Calculated properties

* gas-phase proton-transfer reaction Rh(OH)Cl2 + H2O → Rh(OH)2Cl + HCl: collision-limit rate theory on CCSD(T)//ωB97X-D3(BJ) (remark: the same calculation in ωB97M-V missed its lab check on rates; no saddle was found, and the real rate may be far lower; a ground state's spin is unsure) base-10 logarithm of an upper limit to the limiting high-pressure rate constant k∞ in cm³ molecule⁻¹ s⁻¹ at 100 °C -16.1, base-10 logarithm of an upper limit to the limiting high-pressure rate constant k∞ in cm³ molecule⁻¹ s⁻¹ at 200 °C -14.7, base-10 logarithm of an upper limit to the limiting high-pressure rate constant k∞ in cm³ molecule⁻¹ s⁻¹ at 300 °C -13.8, base-10 logarithm of an upper limit to the limiting high-pressure rate constant k∞ in cm³ molecule⁻¹ s⁻¹ at 400 °C -13.1